CrB-type LaGa(010) / r2SCAN meta-GGA (remark: on (010), C next to La, O to Ga and La) / final-state energy for CO$_{2}$ dissociation onto adjacent sites (r2SCAN) -2.53 eV
SrRhSn$_{4}$(010) (Cmcm) / r2SCAN meta-GGA (remark: on (010), C nearest to Sn, O to Sn and Sr) / final-state energy for CO$_{2}$ dissociation onto adjacent sites (r2SCAN) 0.23 eV
Laves phase Mg$_{2}$Cu$_{3}$Si(10$\bar{1}$2) / r2SCAN meta-GGA (remark: on (10−12), C next to Cu, O to Mg and Si) / final-state energy for CO$_{2}$ dissociation onto adjacent sites (r2SCAN) -1.38 eV
Sm$_{4}$RhCu$_{3}$(001) (Pmm2) / r2SCAN meta-GGA (remark: on the first side of (001), nearest to Cu) / final-state energy for CO$_{2}$ dissociation onto adjacent sites (r2SCAN) -3.42 eV
ZnAl$_{2}$(0001) (P$\bar{3}$m1) / r2SCAN meta-GGA (remark: on the Al side of (0001), next to Al) / final-state energy for CO$_{2}$ dissociation onto adjacent sites (r2SCAN) -1.72 eV
Sn$_{3}$S(010) (Pmm2) / r2SCAN meta-GGA (remark: on the SnS side of (010), nearest to Sn) / final-state energy for CO$_{2}$ dissociation onto adjacent sites (r2SCAN) 0.93 eV
SrCu$_{2}$Sn$_{2}$(40$\bar{1}$) (C2/m) / r2SCAN meta-GGA (remark: on (40−1), C next to Sr, O to Sn and Sr) / final-state energy for CO$_{2}$ dissociation onto adjacent sites (r2SCAN) -0.47 eV
BeCdSn$_{2}$As$_{4}$(102) (I$\bar{4}$2m) / r2SCAN meta-GGA (remark: on (102), C nearest to Sn, O to As and Be) / final-state energy for CO$_{2}$ dissociation onto adjacent sites (r2SCAN) 0.45 eV